HISS predicts that the (10-10) surface plane of trigonal Al2Cs2O7Sb2 (P-3m1) (t_film = 9.9 Å) has a computed direct gap Eg,dir of 2.650 eV. DFT (PBEsol) gives the (110) surface plane of orthorhombic Cu2GeTe4Tl2 (Fmm2) (t_film = 16.5 Å) a computed direct gap Eg,dir of 0.382 eV. vdW-DF3-opt2 predicts that the (010) surface plane of monoclinic silver cadmium indium selenide AgCdInSe3 (Cm) (t_film = 10.7 Å) has a computed direct gap Eg,dir of 0.842 eV. HSE06 hybrid DFT gives the (110) surface of Fr2NiCl6 (Fm-3m) (10.9 Å film) a computed direct gap Eg,dir of 1.964 eV. MS-PBEl predicts that a two-dimensional structure of monoclinic Ga3In3S2Te4 (Cm) (1L nanosheet) has a computed direct gap Eg,dir of 1.457 eV. HSEsol predicts that a two-dimensional structure of monoclinic BiSb5SeTe8 (Cm) (1L nanosheet) has a computed direct gap Eg,dir of 1.167 eV. HSE06 hybrid DFT gives the (010) surface plane of monoclinic scandium bismuth selenide ScBiSe3 (P21/m) (t_film = 7.9 Å) a computed direct gap Eg,dir of 2.146 eV. HISS gives the (11-20) surface plane of rhombohedral yttrium scandium aluminum nitride YScAl2N4 (R3m) (t_film = 7.8 Å) a computed direct gap Eg,dir of 2.583 eV.